First-principles data

4H-carborundum [P6_3mc], Ga_Si–H_i pair, 4H polytype, charge -1, spin 1/2, on the quasi-cubic site of Si, about Cs symmetry, nucleus: Si with 4 C at 1.89 to 1.91 Å and 1 H at 2.00 Å, 2.0 Å from the atom with the most spin by r2SCAN on HSE06 geometries (remark: this charge is never the stable one; the isotropic part lacks core polarization) → isotropic HFCC of ²⁹Si -33.8 MHz, anisotropic ²⁹Si hyperfine constant b (A∥ = a + 2b) 0.87 MHz